Calculated properties

compound	functional	interfacial distance [angstrom]
Ni(001)/Hf-ended orthorhombic perovskite-structured SrHfO3(101)	r²SCAN+rVV10	2.02